First-principles data

* polar orthorhombic (Pca21) ZrO2 with Ca on 3.12% of the cation sites and compensating vacancies on 1.56% of the O sites, (001) epitaxial film, -1% biaxial strain, alloy modeled by one Zr31CaO63 SQS: r2SCAN (remark: not checked against measurements) a 5.235 Å, cell parameter b 5.025 Å, lattice parameter c 5.149 Å